Computed values

Compound	Symmetry	Method	Enthalpy of formation [eV atom⁻¹]
tetragonal TaPdPt6 intermetallic	P4/mmm, tetragonal	DFT (r2SCAN)	-0.47
trigonal titanium vanadium indium nitride (Ti3VIn2N2)	P3m1, trigonal	DFT (r2SCAN)	-1.09